Formula, Space group, System, Method, Result
ordered Hg₀.₅Zn₀.₅S, Cm, "point defect Al(Hg) (site 2 of 3), dopant: Al, 16.7%", DFT-PBE, length of lattice vector a 13.39 Å; lattice constant b 4.002 Å; lattice constant c 11.44 Å; mean dopant-site bond length (CN = 4) 2.298 Å; relative change in volume per atom -1.136 %
ordered Si₀.₅Sn₀.₅, P3m1, "point defect P(Sn) (next to 4 Sn), on 1 of 12 sublattice sites", DFT-PBEsol, length of lattice vector a 4.187 Å; lattice constant c 10.30 Å; mean dopant-site bond length (CN = 4) 2.585 Å; relative change in volume per atom -2.304 %